First-principles data

With revPBE+SOC, we obtain for hexagonal close-packed Zr an average DOS within approximately ±0.2 eV of the Fermi level of 0.992 states/eV per atom.